{"formula": "La2Ru2Ir2As3P", "sg": "C2, no. 5", "xc": "rVV10+SOC", "remark": "doubtful: the cell and its end members may not have kept one structure", "energy of mixing from LaRuIrAs2 and LaRuIrP2 in the I-4m2 structure [meV/atom]": -2.214}
{"formula": "LaRuIrAsP", "sg": "C222_1, no. 20", "xc": "rVV10+SOC", "remark": "doubtful: the cell and its end members may not have kept one structure", "energy of mixing from LaRuIrAs2 and LaRuIrP2 in the I-4m2 structure [meV/atom]": -3.248}